{"formula": "ordered AlSb0.75P0.25", "sg": "No. 215", "case": "uniaxially strained by +1% along [111]", "xc": "DFT-PBEsol", "remark": "doubtful", "one-third of the trace of the high-frequency dielectric tensor": 11.47}
{"formula": "periclase (MgO)", "case": "+3% (111) biaxial strain, out-of-plane dimension fixed", "xc": "DFT (LDA)", "one-third of the trace of the high-frequency dielectric tensor": 3.261, "isotropically averaged refractive index n(λ → ∞)": 1.806, "Δn (ne − no)": -0.013, "measured": "unstrained MgO (Fm-3m): refractive index 1.74 (mean index); unstrained MgO (NaCl type, Fm-3m): electronic permittivity 2.95 (infrared reflectivity oscillator fit)"}
{"formula": "PbGe2SiO8", "sg": "No. 65", "case": "at the lattice parameters of SnGe2SiO8", "xc": "DFT-PBEsol", "remark": "doubtful", "one-third of the trace of the high-frequency dielectric tensor": 4.711, "isotropically averaged refractive index n(λ → ∞)": 2.171}
{"formula": "ordered Al0.75Ga0.25As", "sg": "No. 215", "case": "-1.5% (111) biaxial strain", "xc": "DFT-PBEsol", "remark": "doubtful", "one-third of the trace of the high-frequency dielectric tensor": 10.40}